First-principles data

Q: What does VASP (PBE, initial state) give for the HO–Si–O–Si(O)(O)–OCH3 surface dimer under +0.5% strain?
A: The O 1s BE shift is -0.50 eV and the 2p core-level shift (CLS) of the right-hand silicon atom is 1.82 eV.

Task: estimate the r2SCAN ΔSCF with a full core hole result for HO–Si(NH)–NH–Si–SH dimers at −1% strain.
Answer: O 1s BE shift -0.29 eV and 2p core-level shift (CLS) of the right-hand silicon atom 1.30 eV

Task: estimate the VASP (PBE, initial state) result for the H3CO–Si–NH–Si(O)–Cl surface dimer.
Answer: O 1s BE shift -0.32 eV, Si(2p) core-electron binding energy shift at the left atom 0.54 eV and 2p core-level shift (CLS) of the right-hand silicon atom 0.98 eV

Task: estimate the r2SCAN ΔSCF with a full core hole result for the Br–Si–Si–OH surface dimer under +0.5% strain.
Answer: O 1s BE shift -0.22 eV and Si(2p) core-electron binding energy shift at the left atom 0.65 eV

Q: What does r2SCAN ΔSCF with a full core hole give for F–Si(O)(O)–O–Si–CH3 dimers at −2% strain?
A: The O 1s BE shift is -0.22 eV and the 2p core-level shift (CLS) of the right-hand silicon atom is 1.18 eV.

Task: estimate the r2SCAN ΔSCF with a full core hole result for the Cl–Si–(μ-O)–Si(NH)–NH2 surface dimer.
Answer: O 1s BE shift -0.56 eV and Si(2p) core-electron binding energy shift at the left atom 1.85 eV

Q: What does VASP (PBE, initial state) give for H3CO–Si(O)–Si–OH dimers?
A: The O 1s BE shift is 0.00 eV, the Si(2p) core-electron binding energy shift at the left atom is 0.56 eV and the 2p core-level shift (CLS) of the right-hand silicon atom is 0.36 eV.

Task: estimate the VASP (PBE, initial state) result for a surface of HO–Si–Si(O)–OH dimers at a strain of +0.5%.
Answer: O 1s BE shift -0.27 eV and 2p core-level shift (CLS) of the right-hand silicon atom 0.51 eV

Q: What does VASP (PBE, half hole) give for the O-bridged dimer H3CO-Si-O-Si-Br (ε = +1.5%)?
A: The O 1s BE shift is -0.36 eV and the 2p core-level shift (CLS) of the right-hand silicon atom is 1.52 eV.

Q: What does Quantum ESPRESSO (PBE, equivalent core) give for the O-bridged dimer H–Si–O–Si(O)–H?
A: The O 1s BE shift is -0.47 eV and the 2p core-level shift (CLS) of the right-hand silicon atom is 1.67 eV.

Q: What does Quantum ESPRESSO (PBE, equivalent core) give for H3CO–Si–Si(O)(O)–OCH3 dimers at −1% strain?
A: The O 1s BE shift is 0.04 eV and the 2p core-level shift (CLS) of the right-hand silicon atom is 3.02 eV.

Task: estimate the VASP (PBE, half hole) result for the HO–Si(O)(O)–O–Si–Br surface dimer under +1% strain.
Answer: O 1s BE shift 0.85 eV and 2p core-level shift (CLS) of the right-hand silicon atom 1.59 eV

Q: What does r2SCAN ΔSCF with a full core hole give for the Si–NH–Si(O)(O) dimer functionalized with HO– (left) and –OH (right) at −0.5% applied strain?
A: The O 1s BE shift is -0.35 eV and the 2p core-level shift (CLS) of the right-hand silicon atom is 3.45 eV.

Q: What does VASP (PBE, half hole) give for the Si–CH2–Si(O) dimer functionalized with H3CO– (left) and –NH2 (right) at +0.2% applied strain?
A: The O 1s BE shift is 0.11 eV, the N 1s BE shift is 0.13 eV, the Si(2p) core-electron binding energy shift at the left atom is 1.20 eV and the 2p core-level shift (CLS) of the right-hand silicon atom is 1.25 eV.

Task: estimate the VASP (PBE, initial state) result for a surface of H3CO–Si–O–Si(O)–Br dimers (strain ε = +1%).
Answer: O 1s BE shift -0.43 eV and 2p core-level shift (CLS) of the right-hand silicon atom 1.08 eV

Q: What does VASP (PBE, half hole) give for a surface of H3CO–Si(O)(O)–Si–CH3 dimers at a strain of +0.5%?
A: The O 1s BE shift is 0.65 eV and the Si(2p) core-electron binding energy shift at the left atom is 2.78 eV.